DFT-HSE06 gives Ga6 Hf1 Zr1 (P4/mmm, tetragonal) a volume of 17.1 A^3/atom. DFT-r2SCAN gives MgHg4STe4 (Imm2) (-2% uniaxial strain along [001]) a volume of 32.7 A^3/atom. DFT-r2SCAN gives Al2 N4 Sc1 Y1 (C2/m, monoclinic) a volume of 10.7 A^3/atom. DFT-r2SCAN gives Al5 Ti1 Y4 (P4/mmm, tetragonal) a volume of 21.9 A^3/atom.